Computed values

r²SCAN+SOC predicts that Cu$_2$Ga$_2$SeTe$_3$ [C2, No. 5] ((001) in-plane biaxial strain of -1.2%) has a volume of 25.6 Å^3/atom.